Simulation summary

Co<sub>2</sub>InMg<sub>6</sub> (space group Immm, #71)
functional: DFT (r2SCAN)
average volume per atom: 19 A^3/atom